DFT results

NaSrSb [P63/mmc] (-0.5% uniaxial strain along [1-100]) was studied in SCAN+rVV10, where its calculated minimum direct band gap equals 0.221 eV.

Within HSE06, orthorhombic PbGeO$_3$ [Pmmn, No. 59] is found to have a calculated minimum direct band gap of 3.817 eV, a directional harmonic mean hole mass ⟨1/m$_h$*⟩⁻¹ of 1.081 m₀ and a 50th-percentile optical transition energy of 8.032 eV.

monoclinic C$_6$H$_4$Br$_2$S [P2$_1$/c, No. 14] (at 1.5 GPa) was studied in HSE06+D3, where its calculated minimum direct band gap equals 3.487 eV and its directional harmonic mean hole mass ⟨1/m$_h$*⟩⁻¹ equals 1.938 m₀.

Ba3AsClBr2 [P4/mmm] (on the lattice of Sr3AsClBr2) was studied in r2SCAN, where its calculated minimum direct band gap equals 0.657 eV.